Simulation summary

Compound; System; Method; Remark; Shortest nonbonded distance from adsorbate I to surface H [Å]; Largest change in I-Si bond length on adsorption [Å]; Largest change in Si-H bond length on adsorption [Å]
SiH₂I₂ on NH-terminated θ-TaN(0001), a complete NH layer occupying the next N sites; coverage 1.12 × 10¹⁴ cm⁻², molecular state; r2SCAN+rVV10; "an idealized termination; at best metastable, as a reacted form is lower in r2SCAN+rVV10"; 2.98; 0.009; 0.003